Simulation summary

At the hybrid DFT (HSE06) level, ordered Sc<sub>0.5</sub>Al<sub>0.25</sub>In<sub>0.25</sub>N (space group Pmm2) (remark: doubtful: it includes the strain energy of another functional's geometry) shows an energy relative to the composition-weighted average of ScInN<sub>2</sub> and ScAlN<sub>2</sub> in their Pmmn forms of 68.03 meV per atom.